When HgCd5Te6 [Cm] is calculated with Stillinger-Weber (force field), the volume is 33.9 Å³/atom. When orthorhombic Na$_{2}$CuO$_{2}$ [Immm, No. 71] is calculated with DFT-PBEsol (remark: doubtful: the run may have ended in a false, metastable or unconverged electronic or spin state), the volume is 13.1 Å³/atom. We ran PET-OMAD-S (machine-learned potential) on rhombohedral ordered AlAs$_{0.5}$Sb$_{0.5}$ [R3m, No. 160] and found that its energy of formation is -0.24 eV/atom. We ran DFT-PBEsol on L12 PtNi$_{3}$ [Pm$\bar{3}$m, No. 221] and found that its density of states within about 0.2 eV of the Fermi level is 1.626 states/eV per atom, its spin polarisation near the Fermi level is -69.31 % and its largest spin moment on one atom is 0.717 μB.